First-principles data

At the DFT-PBEsol level, Sr2Au3Ga6 (10-10) in P-62m, no. 189 (film 20.3 angstroms in thickness) shows an E_vac − E_F of 3.50 eV.